| compound | space group | functional | volume [Å³/atom] |
|---|---|---|---|
| ZrSi2N4 | P21/m | DFT-PBEsol | 12 |